{"formula": "amorphous MoO3 with 4.1 OH per nm² (a model of molybdenum's native oxide)", "case": "tricarbonyl(trimethylenemethane)ruthenium adsorbed on a full inhibitor layer of aniline (bound by aniline + OH* → C6H6N* + H2O; 2.7 per nm²), 1.46 nm² cell", "xc": "transition-state theory on r²SCAN+rVV10", "remark": "not checked against measurements; one patch of a glass that a learned potential made; with estimated vibrations", "Arrhenius E_des for intact molecular desorption at 250 °C [eV]": 0.66, "log10 of the pre-exponential factor for molecular desorption in s⁻¹ at 250 °C": 17.6, "common logarithm of k_des in s⁻¹ for the molecularly adsorbed species leaving intact at 150 °C": 9.6, "common logarithm of k_des in s⁻¹ for the molecularly adsorbed species leaving intact at 250 °C": 11.2, "common logarithm of k_des in s⁻¹ for the molecularly adsorbed species leaving intact at 350 °C": 12.2}
{"formula": "clean (100) surface of copper", "case": "bis(ethylcyclopentadienyl)ruthenium adsorbed on a full inhibitor layer of aniline (bound by aniline → C6H6N* + ½ H2; 3.9 per nm²), less one molecule per cell,, 1.01 nm² surface unit cell", "xc": "transition-state theory on r²SCAN+rVV10", "remark": "not checked against measurements; crowded by its periodic images; with estimated vibrations", "Arrhenius E_des for intact molecular desorption at 250 °C [eV]": 0.84, "log10 of the pre-exponential factor for molecular desorption in s⁻¹ at 250 °C": 18.2, "common logarithm of k_des in s⁻¹ for the molecularly adsorbed species leaving intact at 150 °C": 8.2, "common logarithm of k_des in s⁻¹ for the molecularly adsorbed species leaving intact at 250 °C": 10.1, "common logarithm of k_des in s⁻¹ for the molecularly adsorbed species leaving intact at 350 °C": 11.4}
{"formula": "amorphous Al2O3 surface with an OH density of 7.2 nm⁻²", "case": "MoCl5 adsorbed on a full inhibitor layer of trimethoxy(phenyl)silane (bound by SiPh(OMe)3 + H* → SiC8H11O2* + CH4O; 1.8 per nm²), less one molecule per cell,, 1.11 nm² surface unit cell", "xc": "transition-state theory on rev-vdW-DF2//r²SCAN+rVV10", "remark": "not checked against measurements; one patch of a glass that a learned potential made; the slab has a lower form; with estimated vibrations", "Arrhenius E_des for intact molecular desorption at 400 °C [eV]": 1.43, "common logarithm of k_des in s⁻¹ for the molecularly adsorbed species leaving intact at 250 °C": 4.4, "common logarithm of k_des in s⁻¹ for the molecularly adsorbed species leaving intact at 400 °C": 7.5, "common logarithm of k_des in s⁻¹ for the molecularly adsorbed species leaving intact at 550 °C": 9.4}
{"formula": "F-covered TiN(111) with all sites of the next N plane occupied by F", "case": "MoOCl4 adsorbed, 0.93 nm² surface unit cell", "xc": "transition-state theory on r²SCAN+rVV10", "remark": "not checked against measurements; includes a rearrangement of the surface", "Arrhenius E_des for intact molecular desorption at 250 °C [eV]": 1.21, "log10 of the pre-exponential factor for molecular desorption in s⁻¹ at 250 °C": 17.8, "common logarithm of k_des in s⁻¹ for the molecularly adsorbed species leaving intact at 150 °C": 3.3, "common logarithm of k_des in s⁻¹ for the molecularly adsorbed species leaving intact at 250 °C": 6.1, "common logarithm of k_des in s⁻¹ for the molecularly adsorbed species leaving intact at 350 °C": 8.0, "common logarithm of k_des in s⁻¹ for the molecularly adsorbed species leaving intact at 450 °C": 9.3}
{"formula": "amorphous HfO2 with 6.7 OH per nm²", "case": "tetraisopropoxohafnium adsorbed on a full inhibitor layer of bis(dimethylamino)dimethylsilane (bound by SiMe2(NMe2)2 + H* → SiC4H12N* + C2H7N; 1.7 per nm²), less one molecule per cell,, 1.19 nm² cell", "xc": "transition-state theory on rev-vdW-DF2//r²SCAN+rVV10", "remark": "not checked against measurements; crowded by its periodic images; one patch of a glass that a learned potential made; with estimated vibrations", "Arrhenius E_des for intact molecular desorption at 250 °C [eV]": 1.48, "common logarithm of k_des in s⁻¹ for the molecularly adsorbed species leaving intact at 150 °C": 6.2, "common logarithm of k_des in s⁻¹ for the molecularly adsorbed species leaving intact at 250 °C": 9.6, "common logarithm of k_des in s⁻¹ for the molecularly adsorbed species leaving intact at 350 °C": 11.9}
{"formula": "OH-terminated 4H-SiC(0001) (one OH per surface Si atom)", "case": "tetrakis(tert-butoxo)hafnium adsorbed, 1.80 nm² surface unit cell", "xc": "transition-state theory on HSE06-D3(BJ)//r²SCAN+rVV10", "remark": "not checked against measurements; on the hexagonally stacked one of this polytype's two terraces", "Arrhenius E_des for intact molecular desorption at 250 °C [eV]": 0.78, "common logarithm of k_des in s⁻¹ for the molecularly adsorbed species leaving intact at 150 °C": 10.1, "common logarithm of k_des in s⁻¹ for the molecularly adsorbed species leaving intact at 250 °C": 11.9, "common logarithm of k_des in s⁻¹ for the molecularly adsorbed species leaving intact at 350 °C": 13.0}
{"formula": "amorphous SiO2 surface with an OH density of 4.1 nm⁻²", "case": "HfCl4 adsorbed on a full inhibitor layer of octylphosphonic acid (bound by OctPO3H2 + OH* → PC8H18O3* + H2O; 4.1 per nm²), 1.45 nm² surface unit cell", "xc": "transition-state theory on HSE06-D3(BJ)//r²SCAN+rVV10", "remark": "not checked against measurements; one patch of a glass that a learned potential made; the slab has a lower form; with estimated vibrations", "Arrhenius E_des for intact molecular desorption at 250 °C [eV]": 0.46, "common logarithm of k_des in s⁻¹ for the molecularly adsorbed species leaving intact at 150 °C": 10.9, "common logarithm of k_des in s⁻¹ for the molecularly adsorbed species leaving intact at 250 °C": 12.0, "common logarithm of k_des in s⁻¹ for the molecularly adsorbed species leaving intact at 350 °C": 12.7}
{"formula": "clean (0001) surface of cobalt", "case": "bis(cyclopentadienyl)cobalt adsorbed on a full inhibitor layer of acetic acid (bound by AcOH → C2H3O2* + ½ H2; 6.8 per nm²), less one molecule per cell,, 1.47 nm² surface unit cell", "xc": "transition-state theory on optB88-vdW//r²SCAN+rVV10", "remark": "not checked against measurements; its electronic state is in doubt; the inhibitors move aside, over an unknown barrier; with estimated vibrations", "Arrhenius E_des for intact molecular desorption at 250 °C [eV]": 0.79, "common logarithm of k_des in s⁻¹ for the molecularly adsorbed species leaving intact at 150 °C": 7.0, "common logarithm of k_des in s⁻¹ for the molecularly adsorbed species leaving intact at 250 °C": 8.8, "common logarithm of k_des in s⁻¹ for the molecularly adsorbed species leaving intact at 350 °C": 10.0}
{"formula": "clean (0001) surface of ruthenium", "case": "bis(ethylcyclopentadienyl)ruthenium adsorbed on a full inhibitor layer of (dimethylamino)dimethyl(octyl)silane (bound by SiMe2(nOct)(NMe2) → SiC12H28N* + ½ H2; 1.9 per nm²), less one molecule per cell,, 1.57 nm² surface unit cell", "xc": "transition-state theory on r²SCAN+rVV10", "remark": "not checked against measurements; the reference layer relaxed to a lower form; with estimated vibrations", "Arrhenius E_des for intact molecular desorption at 250 °C [eV]": 1.25, "log10 of the pre-exponential factor for molecular desorption in s⁻¹ at 250 °C": 18.2, "common logarithm of k_des in s⁻¹ for the molecularly adsorbed species leaving intact at 150 °C": 3.3, "common logarithm of k_des in s⁻¹ for the molecularly adsorbed species leaving intact at 250 °C": 6.2, "common logarithm of k_des in s⁻¹ for the molecularly adsorbed species leaving intact at 350 °C": 8.1}
{"formula": "amorphous Si3N4 with 4.3 NH2 and 4.3 NH per nm²", "case": "bis(cyclopentadienyl)dihydridomolybdenum adsorbed on a full inhibitor layer of acetic acid (bound by AcOH + NH2* → C2H3O2* + NH3; 4.3 per nm²), 1.16 nm² cell", "xc": "transition-state theory on rev-vdW-DF2//r²SCAN+rVV10", "remark": "not checked against measurements; one patch of a glass that a learned potential made; the slab has a lower form; with estimated vibrations", "Arrhenius E_des for intact molecular desorption at 250 °C [eV]": 0.64, "common logarithm of k_des in s⁻¹ for the molecularly adsorbed species leaving intact at 150 °C": 9.4, "common logarithm of k_des in s⁻¹ for the molecularly adsorbed species leaving intact at 250 °C": 10.9, "common logarithm of k_des in s⁻¹ for the molecularly adsorbed species leaving intact at 350 °C": 11.9}
{"formula": "amorphous InGaZnO4 surface with an OH density of 6.9 nm⁻²", "case": "bis(cyclopentadienyl)ruthenium adsorbed, 1.16 nm² surface unit cell", "xc": "transition-state theory on r²SCAN+rVV10", "remark": "not checked against measurements; one patch of a glass that a learned potential made; the slab has a lower form", "Arrhenius E_des for intact molecular desorption at 250 °C [eV]": 0.90, "log10 of the pre-exponential factor for molecular desorption in s⁻¹ at 250 °C": 16.5, "common logarithm of k_des in s⁻¹ for the molecularly adsorbed species leaving intact at 150 °C": 5.8, "common logarithm of k_des in s⁻¹ for the molecularly adsorbed species leaving intact at 250 °C": 7.9, "common logarithm of k_des in s⁻¹ for the molecularly adsorbed species leaving intact at 350 °C": 9.3, "common logarithm of k_des in s⁻¹ for the molecularly adsorbed species leaving intact at 450 °C": 10.2}
{"formula": "bare C54-TiSi2(001)", "case": "tris(acetylacetonato)ruthenium adsorbed, 1.57 nm² cell", "xc": "transition-state theory on rev-vdW-DF2//r²SCAN+rVV10", "remark": "not checked against measurements; crowded by its periodic images; the adsorbed molecule has a nearly broken bond; the slab has a lower form", "Arrhenius E_des for intact molecular desorption at 250 °C [eV]": 6.39, "common logarithm of k_des in s⁻¹ for the molecularly adsorbed species leaving intact at 150 °C": -52.9, "common logarithm of k_des in s⁻¹ for the molecularly adsorbed species leaving intact at 250 °C": -38.4, "common logarithm of k_des in s⁻¹ for the molecularly adsorbed species leaving intact at 350 °C": -28.5, "common logarithm of k_des in s⁻¹ for the molecularly adsorbed species leaving intact at 450 °C": -21.4}
{"formula": "wurtzite-type CoO(0001) surface with a bridging OH coverage of 5.7 nm⁻² (model of the native oxide of Co)", "case": "bis(cyclopentadienyl)dimethylhafnium adsorbed, 1.40 nm² surface unit cell", "xc": "transition-state theory on rev-vdW-DF2//r²SCAN+rVV10", "remark": "not checked against measurements; this method nearly closes the oxide's gap", "Arrhenius E_des for intact molecular desorption at 250 °C [eV]": 0.53, "common logarithm of k_des in s⁻¹ for the molecularly adsorbed species leaving intact at 150 °C": 11.3, "common logarithm of k_des in s⁻¹ for the molecularly adsorbed species leaving intact at 250 °C": 12.5}
{"formula": "amorphous-like RuO2 layer on Ru(0001) with 3.8 surface OH per nm² (modelling Ru's native oxide)", "case": "MoCl5 adsorbed on a full inhibitor layer of acetylacetone (enol) (bound by Hacac + OH* → C5H7O2* + H2O; 2.5 per nm²), less one molecule per cell,, 1.57 nm² surface unit cell", "xc": "transition-state theory on rev-vdW-DF2//r²SCAN+rVV10", "remark": "not checked against measurements; its electronic state is in doubt; one patch of a glass that a learned potential made; with estimated vibrations", "Arrhenius E_des for intact molecular desorption at 400 °C [eV]": 2.04, "common logarithm of k_des in s⁻¹ for the molecularly adsorbed species leaving intact at 250 °C": -0.7, "common logarithm of k_des in s⁻¹ for the molecularly adsorbed species leaving intact at 400 °C": 3.7, "common logarithm of k_des in s⁻¹ for the molecularly adsorbed species leaving intact at 550 °C": 6.5}
{"formula": "bare cubic-phase TaN(100) with a distortion", "case": "MoOCl4 adsorbed, 1.54 nm² surface unit cell", "xc": "transition-state theory on optB88-vdW//r²SCAN+rVV10", "remark": "not checked against measurements; a bond of the adsorbed molecule is much longer than in the gas; a structure isn't fully relaxed; its electronic state is in doubt; the ideal slab's distortion is peculiar to this cell", "Arrhenius E_des for intact molecular desorption at 250 °C [eV]": 6.80, "common logarithm of k_des in s⁻¹ for the molecularly adsorbed species leaving intact at 150 °C": -61.7, "common logarithm of k_des in s⁻¹ for the molecularly adsorbed species leaving intact at 250 °C": -46.2, "common logarithm of k_des in s⁻¹ for the molecularly adsorbed species leaving intact at 350 °C": -35.7, "common logarithm of k_des in s⁻¹ for the molecularly adsorbed species leaving intact at 450 °C": -28.1}
{"formula": "Si(100)(2×1) saturated with one NH2/H pair per dimer (all NH2 on one side of the row)", "case": "HfCl4 adsorbed, 1.18 nm² surface unit cell", "xc": "transition-state theory on optB88-vdW//r²SCAN+rVV10", "remark": "not checked against measurements", "Arrhenius E_des for intact molecular desorption at 250 °C [eV]": 1.62, "common logarithm of k_des in s⁻¹ for the molecularly adsorbed species leaving intact at 150 °C": -1.0, "common logarithm of k_des in s⁻¹ for the molecularly adsorbed species leaving intact at 250 °C": 2.7, "common logarithm of k_des in s⁻¹ for the molecularly adsorbed species leaving intact at 350 °C": 5.2, "common logarithm of k_des in s⁻¹ for the molecularly adsorbed species leaving intact at 450 °C": 7.0}
{"formula": "amorphous WO3 surface bearing 4.1 OH groups per square nanometer, a model of the native oxide on W metal", "case": "H2O adsorbed on a full inhibitor layer of trimethoxy(propyl)silane (bound by Si(nPr)(OMe)3 + H* → SiC5H13O2* + CH4O; 2.0 per nm²), 1.46 nm² surface unit cell", "xc": "transition-state theory on optB88-vdW//r²SCAN+rVV10", "remark": "r2SCAN+rVV10 missed its lab check on layers' densities and losses; one patch of a glass that a learned potential made", "Arrhenius E_des for intact molecular desorption at 250 °C [eV]": 0.23, "common logarithm of k_des in s⁻¹ for the molecularly adsorbed species leaving intact at 150 °C": 12.0, "common logarithm of k_des in s⁻¹ for the molecularly adsorbed species leaving intact at 250 °C": 12.6, "common logarithm of k_des in s⁻¹ for the molecularly adsorbed species leaving intact at 350 °C": 12.9, "common logarithm of k_des in s⁻¹ for the molecularly adsorbed species leaving intact at 450 °C": 13.2}
{"formula": "clean (110) surface of tungsten", "case": "MoOCl4 adsorbed on a full inhibitor layer of butanethiol (bound by BuSH → C4H9S* + ½ H2; 6.1 per nm²), 1.48 nm² surface unit cell", "xc": "transition-state theory on r²SCAN+rVV10", "remark": "not checked against measurements; each molecule is taken to wait as the bound ion; the adsorbed precursor is ionized, so this holds only at about one per cell; with estimated vibrations", "Arrhenius E_des for intact molecular desorption at 400 °C [eV]": 1.70, "log10 of the pre-exponential factor for molecular desorption in s⁻¹ at 400 °C": 16.6, "common logarithm of k_des in s⁻¹ for the molecularly adsorbed species leaving intact at 250 °C": 0.2, "common logarithm of k_des in s⁻¹ for the molecularly adsorbed species leaving intact at 400 °C": 3.9, "common logarithm of k_des in s⁻¹ for the molecularly adsorbed species leaving intact at 550 °C": 6.2}
{"formula": "uncovered WC(0001) terminated by W", "case": "tricarbonyl(2,3-dimethylbutadiene)ruthenium adsorbed, 0.88 nm² surface unit cell", "xc": "transition-state theory on rev-vdW-DF2//r²SCAN+rVV10", "remark": "not checked against measurements", "Arrhenius E_des for intact molecular desorption at 250 °C [eV]": 5.16, "common logarithm of k_des in s⁻¹ for the molecularly adsorbed species leaving intact at 150 °C": -39.7, "common logarithm of k_des in s⁻¹ for the molecularly adsorbed species leaving intact at 250 °C": -28.0, "common logarithm of k_des in s⁻¹ for the molecularly adsorbed species leaving intact at 350 °C": -20.0, "common logarithm of k_des in s⁻¹ for the molecularly adsorbed species leaving intact at 450 °C": -14.3}
{"formula": "hydroxylated rutile SnO2(110), with 4.7 terminal OH and 4.7 bridging OH per nm²", "case": "MoCl5 adsorbed, 1.29 nm² cell", "xc": "transition-state theory on rev-vdW-DF2//r²SCAN+rVV10", "remark": "not checked against measurements; includes a surface proton's move; sensitive to the slab's thickness", "Arrhenius E_des for intact molecular desorption at 250 °C [eV]": 1.60, "common logarithm of k_des in s⁻¹ for the molecularly adsorbed species leaving intact at 150 °C": -1.1, "common logarithm of k_des in s⁻¹ for the molecularly adsorbed species leaving intact at 250 °C": 2.5, "common logarithm of k_des in s⁻¹ for the molecularly adsorbed species leaving intact at 350 °C": 5.0, "common logarithm of k_des in s⁻¹ for the molecularly adsorbed species leaving intact at 450 °C": 6.8}
{"formula": "clean (111) surface of platinum", "case": "bis(2,4-dimethylpentadienyl)ruthenium adsorbed, 1.07 nm² surface unit cell", "xc": "transition-state theory on r²SCAN+rVV10", "remark": "its electronic state is in doubt; the adsorbed molecule has a nearly broken bond", "Arrhenius E_des for intact molecular desorption at 250 °C [eV]": 3.07, "log10 of the pre-exponential factor for molecular desorption in s⁻¹ at 250 °C": 20.1, "common logarithm of k_des in s⁻¹ for the molecularly adsorbed species leaving intact at 150 °C": -16.5, "common logarithm of k_des in s⁻¹ for the molecularly adsorbed species leaving intact at 250 °C": -9.4, "common logarithm of k_des in s⁻¹ for the molecularly adsorbed species leaving intact at 350 °C": -4.7, "common logarithm of k_des in s⁻¹ for the molecularly adsorbed species leaving intact at 450 °C": -1.3}